Simulation summary

formula, symmetry, method, remark, bulk modulus K [GPa]
Sr2CoRuFe2Si4, "C222, no. 21", MACE-MPA-0 (machine-learned potential), -, 75
SrH2PbO2BrCl, "Cm, no. 8", HSE03, -, 24
Al2Ga2P2NSb, "Pmm2, no. 25", HSE06, -, 88
YAsO3, "R3m, no. 160", PBEsol, -, 73
Mg4HgSe2Te3, "Imm2, no. 44", HSEsol, -, 44
GaSiO3, "P-31m, no. 162", SevenNet-0 (machine-learned potential), -, 116
Cd4SSe2Te, Amm2, PBEsol, -, 50
MgZnHf4In6, "C2/m, no. 12", SevenNet-0 (machine-learned potential), -, 85
ScIn6GaN8, P3m1, PBEsol, -, 141
Be2Cd2Se3S, "Cm, no. 8", PBEsol, -, 66
HfVGa, "P4/nmm, no. 129", PBEsol, -, 153
SnP (tin monophosphide), "I4mm, no. 107", r2SCAN, -, 67
Ti4Ag3Hg, I4/mmm, MACE-MPA-0 (machine-learned potential), -, 112
Mg2Zn4S5Se, "P3m1, no. 156", PBEsol, -, 68
YRuRhAs2, "I-4m2, no. 119", HSE06, -, 160
Ca2La4Co3Ni, Cm, MACE-MPA-0 (machine-learned potential), doubtful: it relaxed to a cell whose proportions differ from the given one's by over 8%, 31
Li3WO3F3, "R3, no. 146", PET-OMAD-S (machine-learned potential), -, 62
In2Al3N3P2, R3m, PET-OMAD-S (machine-learned potential), -, 111
Sc4BiTe4, "C2/m, no. 12", PET-MAD-S 1.6 (machine-learned potential), -, 43
TiCu2, "P6/mmm, no. 191", EAM (force field), -, 103
ZrRu3Si2, "P6/mmm, no. 191", PET-OMat-S (machine-learned potential), -, 201
LuInOSe2, "P4/nmm, no. 129", MACE-MPA-0 (machine-learned potential), -, 68
TaNiAl, "Imma, no. 74", PBEsol, -, 203
FrRbK2OI2, "I4mm, no. 107", PET-MAD-S 1.6 (machine-learned potential), -, 11